{"formula": "clean Si(111)-(2×2) adatom–rest-atom surface", "case": "surface Si atom (bonded to 3 Si, and to C of the adsorbate; 0.2 Å above the adsorbate-free surface's top heavy atom) beside intact adsorbed aniline, adsorbed at an areal density of 0.65/nm²", "xc": "HSE06 ΔSCF on r²SCAN+rVV10 geometries", "remark": "the real surface's full reconstruction is left out", "Si 2p3/2 BE (vs. E_vac of the adsorbate-free surface, one-point calibration to experiment) [eV]": 104.51, "binding energy offset of the silicon 2p3/2 photoemission peak from the substrate's own peak [eV]": 0.41}
{"formula": "bare C54-phase TiSi2(001)", "case": "surface Si atom (bonded to Si and 4 Ti, and to Ti of the adsorbate; level with the adsorbate-free surface's top heavy atom) beside reacted Ti(NEtMe)4 (split into C9H24N3Ti (on Si and Ti) and C3H8N (on Ti)), adsorbed at an areal density of 0.64/nm²", "xc": "r²SCAN ΔSCF on r²SCAN+rVV10 geometries", "remark": "its lab check passed, but had no case like this; the thin slab distorts; the surface is metastable, as it has a lower form; other products may be lower", "Si 2p3/2 binding energy (referenced to the Fermi level, calibrated to one measured line) [eV]": 98.64, "binding energy offset of the silicon 2p3/2 photoemission peak from the substrate's own peak [eV]": -0.33, "initial-state component of the Si 2p3/2 binding energy shift with respect to the substrate line [eV]": -0.19, "relaxation contribution to the Si 2p3/2 chemical shift with respect to the substrate peak [eV]": -0.14}
{"formula": "(0001)-oriented AlN with three-quarters of a monolayer of fluorine atoms, referenced to the topmost aluminum layer", "case": "Si atom (bonded to 4 Cl, and to F of the surface) of intact adsorbed SiCl4, adsorbed at an areal density of 1.00/nm²", "xc": "HSE06 ΔSCF on r²SCAN+rVV10 geometries", "remark": "its lab check passed, but had no case like this; the slab has an unscreened polarization field; the slab's own field lowers the top's lines by roughly 0.55 eV against the substrate's; at best metastable, as a reacted form is lower; a bond of the surface opens", "Si 2p3/2 BE (vs. E_vac of the adsorbate-free surface, one-point calibration to experiment) [eV]": 111.29}
{"formula": "bare (0001) β-Si3N4", "case": "surface Si atom (bonded to 3 N, and to C of the adsorbate; 0.2 Å below the adsorbate-free surface's top heavy atom; Si-N 1.71 to 1.88 Å, Si-adsorbate C 1.83 Å) beside reacted hexafluorobutadiene (split into C2F3 (on N and Si), C2F2 (on N and Si) and F (on Si)), adsorbed at an areal density of 0.67/nm²", "xc": "HSE06 ΔSCF on r²SCAN+rVV10 geometries", "remark": "its lab check passed, but had no case like this; the surface is metastable, as it has a lower form; other products may be lower", "Si 2p3/2 BE (vs. E_vac of the adsorbate-free surface, one-point calibration to experiment) [eV]": 107.96, "binding energy offset of the silicon 2p3/2 photoemission peak from the substrate's own peak [eV]": 1.15}
{"formula": "amorphous SiO2 with 4.1 F per nm²", "case": "surface Si atom (bonded to 3 O and F, and to O of the adsorbate; 1.3 Å below the adsorbate-free surface's top heavy atom) beside intact adsorbed Hf(MeCp)2Me(OMe), coverage 0.69 per nm²", "xc": "HSE06 ΔSCF on r²SCAN+rVV10 geometries", "remark": "its lab check passed, but had no case like this; one small patch, and a learned potential made the glass; the surface is metastable, as it has a lower form; partly dissociated, with a bond stretched by over 18%", "Si 2p3/2 BE (vs. E_vac of the adsorbate-free surface, one-point calibration to experiment) [eV]": 109.41, "binding energy offset of the silicon 2p3/2 photoemission peak from the substrate's own peak [eV]": -0.16}
{"formula": "Si0.5Ge0.5(100)-(2×1) with the dangling bond of every dimer atom saturated by one Cl", "case": "Si atom (in SiH3; bonded to 3 H, and to Cl of the surface) of reacted Si2H6 (split into ClH3Si (with Cl from the slab, with no bond to the surface) and SiH3 (on Ge)), adsorbed at an areal density of 0.82/nm²", "xc": "r²SCAN ΔSCF on r²SCAN+rVV10 geometries", "remark": "its lab check passed, but had no case like this; one random arrangement of the alloy; other products may be lower", "Si 2p3/2 BE (vs. E_vac of the adsorbate-free surface, one-point calibration to experiment) [eV]": 106.87, "binding energy offset of the silicon 2p3/2 photoemission peak from the substrate's own peak [eV]": 1.56, "initial-state component of the Si 2p3/2 binding energy shift with respect to the substrate line [eV]": -0.64, "relaxation contribution to the Si 2p3/2 chemical shift with respect to the substrate peak [eV]": 2.20}
{"formula": "bare Pt(111) slab", "case": "Si atom (in Cl3Si; bonded to 3 Cl, and to Pt of the surface) of reacted Si2Cl6 (split into Cl3Si (on Pt), Cl2Si (on Pt) and Cl (on Pt)), adsorbed at an areal density of 0.94/nm²", "xc": "RPBE ΔSCF on r²SCAN+rVV10 geometries", "remark": "its lab check passed, but had no case like this; other products may be lower", "Si 2p3/2 binding energy (referenced to the Fermi level, calibrated to one measured line) [eV]": 101.38}
{"formula": "bare monoclinic-phase ZrO2 (-111) substrate", "case": "Si atom (in SiH3; bonded to 3 H, and to O of the surface) of reacted SiH3Cl (split into SiH3 (on O) and Cl (on Zr)), adsorbed at an areal density of 0.75/nm²", "xc": "HSE06 ΔSCF on r²SCAN+rVV10 geometries", "remark": "its lab check passed, but had no case like this; other products may be lower", "Si 2p3/2 BE (vs. E_vac of the adsorbate-free surface, one-point calibration to experiment) [eV]": 106.43}
{"formula": "clean (010) face of orthorhombic NiSi (Pnma, shortest axis b)", "case": "surface Si atom (bonded to 4 Ni and Si, and to W of the adsorbate; level with the adsorbate-free surface's top heavy atom) beside reacted WCl5 (split into Cl4W (on Ni and Si) and Cl (on Si)), adsorbed at an areal density of 0.89/nm²", "xc": "r²SCAN ΔSCF on r²SCAN+rVV10 geometries", "remark": "its lab check passed, but had no case like this; the thin slab distorts; the surface is metastable, as it has a lower form; other products may be lower", "Si 2p3/2 binding energy (referenced to the Fermi level, calibrated to one measured line) [eV]": 99.04, "binding energy offset of the silicon 2p3/2 photoemission peak from the substrate's own peak [eV]": -0.53, "initial-state component of the Si 2p3/2 binding energy shift with respect to the substrate line [eV]": -0.52, "relaxation contribution to the Si 2p3/2 chemical shift with respect to the substrate peak [eV]": -0.01}
{"formula": "bare diamond(100), with symmetric dimers (2×1)", "case": "Si atom (in Cl3Si; bonded to 3 Cl, and to C of the surface) of reacted SiCl4 (split into Cl3Si (on C) and Cl (on C)), adsorbed at an areal density of 0.99/nm²", "xc": "PBEsol ΔSCF on r²SCAN+rVV10 geometries", "remark": "its lab check passed, but had no case like this; other products may be lower", "Si 2p3/2 BE (vs. E_vac of the adsorbate-free surface, one-point calibration to experiment) [eV]": 108.23}
{"formula": "amorphous Al2O3 bearing 7.2 OH groups per square nanometer", "case": "Si atom (bonded to 4 O) of intact adsorbed Si(OEt)4, adsorbed at an areal density of 0.45/nm²", "xc": "r²SCAN ΔSCF on r²SCAN+rVV10 geometries", "remark": "its lab check passed, but had no case like this; one small patch, and a learned potential made the glass; the surface is metastable, as it has a lower form", "Si 2p3/2 BE (vs. E_vac of the adsorbate-free surface, one-point calibration to experiment) [eV]": 108.30}
{"formula": "bare Cu(111)", "case": "Si atom (bonded to 4 O) of intact adsorbed Si(OMe)4, coverage 1.14 per nm²", "xc": "PBEsol ΔSCF on r²SCAN+rVV10 geometries", "remark": "its lab check passed, but had no case like this; the hole is probably overscreened in this small cell", "Si 2p3/2 binding energy (referenced to the Fermi level, calibrated to one measured line) [eV]": 102.71}
{"formula": "Ru(0001), with a quarter layer of O in hcp hollows (2×2)", "case": "Si atom (bonded to H, and to O and 2 Ru of the surface) of intact adsorbed SiH2, coverage 0.99 per nm²", "xc": "r²SCAN ΔSCF on r²SCAN+rVV10 geometries", "remark": "its lab check passed, but had no case like this; a bond of the surface opens", "Si 2p3/2 binding energy (referenced to the Fermi level, calibrated to one measured line) [eV]": 99.67}
{"formula": "bare Co(0001) slab", "case": "Si atom (in SiH3; bonded to 3 H, and to 3 Co of the surface) of the adsorbed product of the step SiH3(NiPr2) → SiH3* + NiPr2*, adsorbed at an areal density of 1.19/nm²", "xc": "RPBE ΔSCF on r²SCAN+rVV10 geometries", "remark": "its lab check passed, but had no case like this; the product may have lower forms", "Si 2p3/2 binding energy (referenced to the Fermi level, calibrated to one measured line) [eV]": 99.72}
{"formula": "bare CoSi2(111), ending in a Si-Co-Si trilayer", "case": "surface Si atom (bonded to 3 Co and 3 Si, and to B of the adsorbate; level with the adsorbate-free surface's top heavy atom) beside intact adsorbed BH3, coverage 0.91 per nm²", "xc": "PBEsol ΔSCF on r²SCAN+rVV10 geometries", "remark": "its lab check passed, but had no case like this", "Si 2p3/2 binding energy (referenced to the Fermi level, calibrated to one measured line) [eV]": 98.81, "binding energy offset of the silicon 2p3/2 photoemission peak from the substrate's own peak [eV]": -0.76}
{"formula": "OH-terminated anatase TiO2(001) (4.7 terminal OH nm⁻²)", "case": "Si atom (bonded to 4 Cl, and to O of the surface) of intact adsorbed SiCl4, adsorbed at an areal density of 0.78/nm²", "xc": "PBEsol ΔSCF on r²SCAN+rVV10 geometries", "remark": "its lab check passed, but had no case like this; the real surface's full reconstruction is left out", "Si 2p3/2 BE (vs. E_vac of the adsorbate-free surface, one-point calibration to experiment) [eV]": 108.49}
{"formula": "bare (010) β-Ga2O3", "case": "Si atom (bonded to 2 N and 2 C) of intact adsorbed SiMe2(NMe2)2, adsorbed at an areal density of 0.73/nm²", "xc": "r²SCAN ΔSCF on r²SCAN+rVV10 geometries", "remark": "its lab check passed, but had no case like this; the surface is metastable, as it has a lower form; at best metastable, as a reacted form is lower", "Si 2p3/2 BE (vs. E_vac of the adsorbate-free surface, one-point calibration to experiment) [eV]": 108.06}
{"formula": "bare, unpassivated (10-10) GaN", "case": "Si atom (in H2ISi; bonded to 2 H and I, and to N of the surface) of reacted SiH2I2 (split into H2ISi (on Ga and N) and I (on Ga)), adsorbed at an areal density of 1.01/nm²", "xc": "PBEsol ΔSCF on r²SCAN+rVV10 geometries", "remark": "its lab check passed, but had no case like this; other products may be lower", "Si 2p3/2 BE (vs. E_vac of the adsorbate-free surface, one-point calibration to experiment) [eV]": 106.42}
{"formula": "surface-hydroxylated m-HfO2(001) (7.6 OH_br/nm²)", "case": "Si atom (bonded to 4 F, and to O of the surface) of intact adsorbed SiF4, adsorbed at an areal density of 0.95/nm²", "xc": "HSE06 ΔSCF on r²SCAN+rVV10 geometries", "remark": "its lab check passed, but had no case like this", "Si 2p3/2 BE (vs. E_vac of the adsorbate-free surface, one-point calibration to experiment) [eV]": 108.84}
{"formula": "clean wz-ZnO(10-10) surface", "case": "Si atom (in C3H9Si; bonded to 3 C, and to O of the surface) of reacted SiMe3Cl (split into C3H9Si (on O) and Cl (on Zn)), adsorbed at an areal density of 0.75/nm²", "xc": "HSE06 ΔSCF on r²SCAN+rVV10 geometries", "remark": "its lab check passed, but had no case like this; other products may be lower", "Si 2p3/2 BE (vs. E_vac of the adsorbate-free surface, one-point calibration to experiment) [eV]": 106.17}
{"formula": "bare Mo(110) slab", "case": "Si atom (bonded to F and 3 C) of intact adsorbed SiMe3F, adsorbed at an areal density of 0.89/nm²", "xc": "r²SCAN ΔSCF on r²SCAN+rVV10 geometries", "remark": "its lab check passed, but had no case like this; at best metastable, as a reacted form is lower; the hole is probably overscreened in this small cell", "Si 2p3/2 binding energy (referenced to the Fermi level, calibrated to one measured line) [eV]": 102.02}
{"formula": "Ge(100)-(2×1), with one H on each dimer atom", "case": "Si atom (in SiH3; bonded to 3 H, and to Ge of the surface) of the adsorbed product of the step Ge-H* + SiH3(NiPr2) → Ge-SiH3* + HNiPr2, coverage 0.78 per nm²", "xc": "r²SCAN ΔSCF on r²SCAN+rVV10 geometries", "remark": "its lab check passed, but had no case like this; the product may have lower forms", "Si 2p3/2 BE (vs. E_vac of the adsorbate-free surface, one-point calibration to experiment) [eV]": 104.75}
{"formula": "hydroxylated bixbyite In2O3(111), with 3.4 bridging OH per nm²", "case": "Si atom (in C3H9Si; bonded to 3 C, and to O of the surface) of reacted SiMe3Cl (split into C3H9Si (on O) and Cl (on In)), coverage 0.56 per nm²", "xc": "PBEsol ΔSCF on r²SCAN+rVV10 geometries", "remark": "its lab check passed, but had no case like this; other products may be lower", "Si 2p3/2 BE (vs. E_vac of the adsorbate-free surface, one-point calibration to experiment) [eV]": 104.27}
{"formula": "bare Ta(110) slab", "case": "Si atom (in C3H9Si; bonded to 3 C, and to 3 Ta of the surface) of reacted SiMe3Cl (split into C3H9Si (on Ta) and Cl (on Ta)), adsorbed at an areal density of 0.81/nm²", "xc": "r²SCAN ΔSCF on r²SCAN+rVV10 geometries", "remark": "its lab check passed, but had no case like this; other products may be lower", "Si 2p3/2 binding energy (referenced to the Fermi level, calibrated to one measured line) [eV]": 99.77}